Computed values

MoSeTe (P-6m2), V substituting for Mo (next to 6 Se), 12.5% V
functional: rev-vdW-DF2
unit-cell parameter a: 3.423 angstrom
c-axis length: 13.39 angstrom
average distance from the dopant site to its 6 nearest neighbors: 2.516 angstrom
change in cell volume per atom: -0.802 %

Ga5AlN6 (R3), C substituting for N (site 2 of 4), 1 in 24
functional: r2SCAN
unit-cell parameter a: 5.500 angstrom
c-axis length: 15.55 angstrom
average distance from the dopant site to its 4 nearest neighbors: 1.961 angstrom
change in cell volume per atom: 0.491 %